compound  system  theory  remark  segregation energy relative to the most stable bulk Ru site (negative = bound) [eV]
interstitial C at the asymmetric 70° grain boundary (10 -6 -4 1)/(8 -6 -2 -9) in hcp Ru  site ranked 2 of 94 from the most stable by a learned potential, 0.99 solute atoms per nm²  RPBE  not checked against measurements  -1.52